Calculated properties

According to vdW-DF-cx, Ba₄InO [Cmcm] has a density of 5.32 g/cm³, an energy above competing phases of 53 meV/atom and a states at Fermi level of 0.38 per eV per atom.